the aqueous cleavage of the Ge-O bond of Ge(OH)F2-OSiH3 (a cluster model of SiGe's oxide) by water (3 further explicit waters, in pure water, associative path) was studied in PBE0-D3(BJ)/SMD//B3LYP-D4 (remark: this method missed its lab check; the change with temperature is unreliable), where its log10 of the per-bond transition state theory rate in s⁻¹ at 80 °C in pure H2O equals 8.0 and its log10 of the per-bond transition state theory rate in s⁻¹ at 160 °C in pure H2O equals 7.8.
Within HSE06 on r²SCAN geometries, an In atom (bonded to 5 O; 3.97 Å from the defect) at an O vacancy holding one H (charge -1; as H on metal; the missing O was bonded to 1 In, 2 Ga and 1 Zn; nearest metals Ga at 1.6 Å, Ga at 1.6 Å, Zn at 2.1 Å, In at 2.1 Å and In at 3.7 Å) in amorphous indium gallium zinc oxide with an atomic ratio of In:Ga:Zn = 2:1:1 (remark: such values missed their lab check, which had only other elements; a learned potential made the glass; it may ionize in a larger cell; metals trap two of the electrons, and in HSE06 such forms are almost never as stable as charge +1) is found to have a ¹¹⁵In quadrupole coupling C_Q (eQV_zz/h) of 210 MHz.
Within TASK, oxygen vacancy (V_O) in the vicinity of the HfO$_{2}$/GaN(0001) interface (2.1 Å deep in a-HfO$_{2}$ on N-face GaN (000$\bar{1}$), interface 2, 3 Hf neighbours) (remark: one site in one model; a lower structure may be missing; the same calculation in HSE06 missed its lab check) is found to have a (+2/+1) charge transition level above the VBM of GaN of 2.13 eV.
An In atom (bonded to 6 O at 2.12 to 2.26 Å) in amorphous oxide of In and Ga in the atomic ratio 1:5 (quenched sample no. 7, free of defects) was studied in HSE06 on r²SCAN geometries (remark: such values missed their lab check, which had only other elements; a learned potential made the glass), where its ¹¹⁵In quadrupole coupling C_Q (eQV_zz/h) equals -140 MHz.
an additional F atom in a-W$_{2}$C (mean across simulation boxes, uncorrected for zero-point motion) was studied in RPBE on rescaled r²SCAN geometries (remark: not checked against measurements; the glass itself settled at a site, which makes this unsure; a most stable site has a host atom moved to another place, and a lower one may have been missed; the search's rougher settings may have chosen the wrong site or path; a learned potential made the glass), where its energy of solution per solute atom at the most favorable site with respect to gas-phase F$_{2}$ equals -1.43 eV.
The band of the rock of CH3 bonded to N (mixed with the rock of CH3 bonded to C; the lower in wavenumber of 2 such; 2 modes per cell) at the reacting site before the step O-Hf(NEtMe)(OH)2* + H2O → O-Hf(OH)3* + HNEtMe (earlier: Hf(NEtMe)4 binds at O-H and loses NEtMe as HNEtMe, then H2O replaces the grafted group's NEtMe with OH, releasing HNEtMe (twice)) on α-cristobalite SiO$_{2}$(101) surface with 4.9 single silanol groups per nm² (in-plane cell area of 1.6 nm²) was studied in GGA-PBEsol (remark: not checked against measurements), where its absolute IR intensity A per cell (E-field perpendicular to the surface) equals 4.4 km/mol.
Within ωB97M-V/SMD//B3LYP-D4, the sixth intermediate in the aqueous cleavage of the Ge-O bond of Ge(OH)3-OSiH3 (a cluster model of SiGe's oxide) by oxalic acid (3 further explicit waters, etchant at 1 mol/L, associative path; at this point: adduct) is found to have a Ge-O Wiberg bond order (bond to the leaving group) of 0.32, an IAO charge on the central Ge atom of 1.70 e and an IAO charge on the leaving O of -0.82 e.
Within TASK, an O vacancy near the interface of HfO$_{2}$/SiO$_{2}$ on Si(110) (Si(110)/a-SiO$_{2}$ interface 1, upper Si face, 1.9 Å inside the SiO$_{2}$, site with 2 nearest-neighbor Si) (remark: one site in one model; a nearby site is lower; a lower state of another sort isn't counted; the defect moves or rebonds away from this site; not converged with the cell's size; the same calculation in HSE06 missed its lab check) is found to have an effective U for charge state +1 of -1.35 eV.
La$_{Ta}$ in tantalum(III) nitride (P$\bar{6}$m2) was studied in r2SCAN meta-GGA (remark: a structure wasn't relaxed in its final electronic state), where its Bader charge on La equals 1.31 e, its La magnetic moment equals 0.22 Bohr magnetons, its defect relaxation volume equals 11.6 Å^3, its closest La-N contact equals 2.39 Å and its closest La-Ta contact equals 2.92 Å.
Within r2SCAN meta-GGA, an O atom (bonded to 3 In and 1 Ga; 2.58 Å from the defect) at an O vacancy (charge 0; the missing O was bonded to 1 In and 2 Ga; nearest metals Ga at 1.5 Å, In at 1.9 Å, Ga at 2.4 Å, In at 3.2 Å and Ga at 3.6 Å) in amorphous oxide of In and Ga in the atomic ratio 1:2 (remark: such values missed their lab check; a learned potential made the glass) is found to have a C_Q (e²qQ/h) of ¹⁷O of 3.75 MHz and an EFG asymmetry parameter η of 0.74.
Within r2SCAN meta-GGA, B_Si substitutional defect in the Si core of a pure-edge Lomer dislocation in carborundum (F$\bar{4}$3m) (Burgers vector 1/2⟨110⟩, line along ⟨110⟩, glide plane (001), core structure: 5/7 ring, one defect per 12.3 Å of line) (remark: the crystal between the cell's cores is strongly sheared) is found to have a shortest interatomic distance from B in the bulk crystal (charge state -1) of 1.77 Å and a Löwdin atomic charge on B in the bulk (q = -1) of 0.10 e.
GaMe3 adsorbed on bare Re(0001) (molecular adsorption, coverage 0.95 nm⁻²) was studied in r²SCAN+rVV10 (remark: at best metastable, as a reacted form is lower in r2SCAN+rVV10), where its E$_{def}$,surf equals 0.20 eV, its molecular deformation energy on adsorption equals 0.65 eV, its adsorbate-surface interaction energy relative to the deformed fragments equals -2.72 eV and its non-local dispersion part of the adsorption energy equals -0.66 eV.
An O atom (neighbours In at 2.09 Å (which has 6 O), In at 2.12 Å (3 O), In at 2.17 Å (6 O); 3.52 Å from the defect) at an O vacancy with one H 2.7 Å away (charge -1; as H on metal; the missing O was bonded to 2 In and 2 Zn; the metals nearest to the vacant site are In at 1.7 Å, Zn at 1.9 Å, In at 2.0 Å, Zn at 2.7 Å and Ga at 3.6 Å) in amorphous indium gallium zinc oxide with an atomic ratio of In:Ga:Zn = 5:1:6 was studied in LAK on r²SCAN geometries (remark: such values missed their lab check; a learned potential made the glass; it may ionize in a larger cell; metals trap two of the electrons, and in HSE06 such forms are almost never as stable as charge +1), where its C_Q (e²qQ/h) of ¹⁷O equals 4.07 MHz and its EFG asymmetry parameter η equals 0.27.
polar orthorhombic (Pca21) ZrO2 with Ca on 6.25% of the cation sites and W on 6.25% of the cation sites (stress-free, one quasi-random Zr28Ca2W2O64 cell, uniform polarization reversal with oxygen crossing the cation planes, through Pbcm) was studied in r2SCAN meta-GGA (remark: the same calculation in r2SCAN+rVV10 missed its lab check; real films switch at far lower fields), where its forward intrinsic coercive field (maximum-slope estimate from the switching path) equals 15.0 MV/cm and its backward intrinsic coercive field (maximum-slope estimate from the switching path) equals 14.6 MV/cm.
gaseous SbH2(NiPr2) (name: (diisopropylamido)dihydridoantimony) was studied in r²SCAN-D4//ωB97X-D3(BJ) (remark: not checked against measurements), where its ionisation energy (vertical) equals 7.46 eV.
The band of the bend of OH bonded to Al (mixed with the Al-O stretch of OH bonded to Al; 3 modes per cell) at the reacting site before the step O-H* + SiMe3(NMe2) → O-SiMe3* + HNMe2 on AlN(10$\bar{1}$0) surface with each top-layer Al capped by one OH and each top-layer N by one H (in-plane cell area of 0.9 nm²) was studied in GGA-PBEsol, where its mean harmonic wavenumber weighted by IR intensity equals 834 cm^-1.
Within r2SCAN meta-GGA, a C$_{Si}$-S$_{Si}$ pair in diamond cubic elemental silicon (overall spin moment 1 μB when the defect charge is +1, 0 μB when it is 0) (remark: such energies were too low in their lab check) is found to have a vertical emission energy for radiative capture of an electron by the defect in charge state +1 of 0.49 eV, a vertical photoionisation energy for electron release from charge state 0 of 0.65 eV, a vertical optical emission energy, defect to valence band, charge 0 before capture of 0.12 eV and a vertical optical ionization energy, hole to the valence band, initial charge state +1 of 0.29 eV.
In_As in the vicinity of the HfO$_{2}$/InAs(001) (In-terminated) interface (1.1 Å into the InAs from interface 2, the lower cation-terminated (001) face of InAs against HfO2, at a site bonded to 4 In) was studied in HSE06 hybrid DFT (remark: one site in one model; one charge is only metastable; this method missed its lab check; includes rebonding), where its ε$_{vert}$(-1→0) − E$_{VBM}$(InAs) equals 0.11 eV, its reorganisation energy released in charge state 0 after vertical charge transition from -1 equals 0.54 eV and its mass-weighted distortion ΔQ (0/-1) equals 25.0 amu^½ Å.
A vacancy of Ge next to interstitial F in diamond-cubic Ge (Fd-3m) (in its lowest form at each charge) was studied in HSE06 hybrid DFT, where its hydrostatic strain-induced shift in formation energy for charge state q = 0 at ΔV/V = -1.5% equals -34 meV, its hydrostatic strain-induced shift in formation energy for charge state q = 0 at ΔV/V = +1.5% equals 18 meV, its change in defect formation energy at -2% biaxial strain in the (001) plane, most favorable orientation, charge state 0 equals -303 meV, its change in defect formation energy at +2% biaxial strain in the (001) plane, most favorable orientation, charge state 0 equals -92 meV, its ΔE$_{form}$ (-1% strain, uniaxial stress ∥ [110], q = 0, most stable orientation) equals -155 meV and its ΔE$_{form}$ (+1% strain, uniaxial stress ∥ [110], q = 0, most stable orientation) equals -42 meV.
Within DFT-LDA, ZrO$_{2}$ in the tetragonal P42/nmc structure with Sc replacing 12.5% of the cations, charge-balanced by vacancies on 3.12% of the O sites (polar-phase (111) in-plane lattice, ε$_{∥}$ = 0%, this phase in its lowest-energy epitaxial orientation, single quasirandom Zr$_{28}$Sc$_{4}$O$_{62}$ supercell) (remark: not checked against measurements) is found to have a theoretical VBM–CBM gap (counting any defect levels) of 3.87 eV.
Within HSE06 on r²SCAN geometries, the 24 Zn atoms in amorphous In-Ga-Zn oxide (In:Ga:Zn = 1:3:2) (defect-free, quenched sample 8) (remark: such values missed their lab check; a learned potential made the glass) is found to have a mean absolute C_Q(⁶⁷Zn) (all sites) of 21.0 MHz, a mean absolute value of C_Q (e²qQ/h) for ⁶⁷Zn in the 19 ZnO4 polyhedra of 19.0 MHz and a mean absolute value of C_Q (e²qQ/h) for ⁶⁷Zn in the 3 ZnO5 polyhedra of 15.9 MHz.
Within r²SCAN-D4/SMD//B3LYP-D4, the aqueous cleavage of the Si-H bond of SiH2(NH2)-H (a cluster model of hydrogen-rich nitride or polysilazane) by OH⁻ (3 further explicit waters, etchant at 1 mol/L, associative path) (remark: this method missed its lab check) is found to have a Gibbs energy change ΔG for forming the prereaction complex from the separated reactants at 25 °C of 27.6 kJ/mol, a free energy of the Si–O bond-forming transition state TS1 relative to the isolated reactants at 25 °C of 40.7 kJ/mol, a ΔG of the first intermediate (adduct) vs. separated reactants at 25 °C of 18.7 kJ/mol, a free energy of the hydrogen-transfer transition state TS2 with respect to the isolated reactants at 25 °C of 27.1 kJ/mol, a second-intermediate free energy referenced to the free reactants (adduct, 25 °C) of 5.1 kJ/mol and a free-energy change at 25 °C on going from the isolated reactants to the third transition state (formation of the Si-O bond) of 36.7 kJ/mol.
Within ωB97M-V//ωB97X-D3(BJ), gaseous Mg(EtCp)(OH) (name: (ethylcyclopentadienyl)(hydroxo)magnesium) (remark: not checked against measurements) is found to have an ionisation energy (vertical) of 8.50 eV and an adiabatic ionization potential of 8.11 eV.
Within r2SCAN meta-GGA, an O atom (bonded to 1 In and 2 Ga; 3.18 Å from the defect) at an O vacancy (charge 0; the missing O was bonded to 3 In; nearest metals In at 1.4 Å, In at 2.1 Å, In at 2.2 Å, Ga at 3.1 Å and Zn at 3.3 Å) in amorphous indium gallium zinc oxide with an atomic ratio of In:Ga:Zn = 2:3:1 (remark: not checked against measurements; a learned potential made the glass; with the core hole its sign may differ) is found to have an initial-state O 1s core-level binding energy shift relative to the O average in the defect-free film of 0.02 eV and an initial-state O 1s core-level binding energy shift relative to the same atom in the defect-free structure of 0.16 eV.
Within PBEsol on rescaled r²SCAN geometries, a pair of substitutional ruthenium atoms on the Mo sublattice of molybdenum (Im$\bar{3}$m) (108-site cell, d$_{pair}$ = 2.95 Å, site-to-site distance 3.15 Å, 4 host neighbors in common) (remark: the same calculation in r2SCAN missed its lab check on indium's pairs in Cu and Ag) is found to have a pair binding energy (positive when binding is favorable) of 0.058 eV.
Interstitial O paired with Cu substituting for Ru in elemental ruthenium (P6$_{3}$/mmc) (supercell of 96 sites, d$_{pair}$ = 1.86 Å, no host neighbors in common, CN(O–Ru) = 3) was studied in r2SCAN meta-GGA, where its closest O-Ru contact equals 1.90 Å.
Within harmonic transition-state theory on optB88-vdW//rev-vdW-DF2, the elementary step Al(N(CH$_{3}$)$_{2}$)(C5H4Et)* -> Al(N(CH$_{3}$)$_{2}$)* + C5H4Et* over Al/Ru-terminated RuAl(110) (remark: the same calculation in rev-vdW-DF2 missed its lab check on barriers; an adsorbate's ring lies on the surface, and has nearly left its metal; the barrier may be far too high, as the top wasn't joined to the reactant; no saddle, as the path falls straight to the products) is found to have a log10 k$_{f}$(200 °C) in s⁻¹ of 11.5, a log10 k$_{f}$(300 °C) in s⁻¹ of 12.0 and a log10 k$_{f}$(400 °C) in s⁻¹ of 12.4.
Within r²SCAN+rVV10, one Sr atom on free-standing monolayer 1T-HfSe2 with two Se vacancies, one in each face and as close as they can be (remark: not checked against measurements; the empty opening is metastable) is found to have a through-plane migration barrier across the sheet from the landing site of 1.55 eV and an E$_{b}$ for penetration through the sheet, from the most stable site of 1.58 eV.
Re diffusion by exchange with a vacancy in trimolybdenum silicide (Pm$\bar{3}$n) (on the Mo sublattice, in a pair with one Mo vacancy) was studied in PBEsol on r²SCAN geometries (remark: not checked against measurements), where its binding energy of the solute–vacancy pair (positive values mean binding) equals 0.18 eV.
Within RPBE//rev-vdW-DF2, the reaction Al(EtCp)(CH3)2* → Al(CH3)2* + (EtCp)* on Al/Ir-terminated IrAl(110) (remark: an adsorbate's ring lies on the surface, and has nearly left its metal) is found to have a barrier height from the adsorbed reactant to the transition state of 0.47 eV.
Ir diffusion by exchange with a vacancy in niobium(III) nitride (P$\bar{6}$m2) (on the N sublattice, in a pair with one N vacancy) was studied in r2SCAN meta-GGA, where its Bader charge of Ir in the lowest-energy configuration equals -1.61 e, its magnetic moment of Ir in the lowest-energy state equals 0 Bohr magnetons, its defect relaxation volume in the ground state equals 17.2 Å^3, its minimum Ir-N distance in the ground state equals 2.27 Å and its minimum Ir-Nb distance in the ground state equals 2.30 Å.
N diffusion along the coincidence interface of Mo(110) with Ta-terminated WC-type TaN(0001) (matched at 15:14 surface cells, rotated by 0.4°, TaN strained by 1.4% and -0.7%) was studied in RPBE (remark: the same calculation in r2SCAN missed its lab check; an idealized interface), where its energy difference between substitutional N and the most stable state of N there equals 2.31 eV and its relative energy of interstitial N, referenced to the most stable N state there equals 0.00 eV.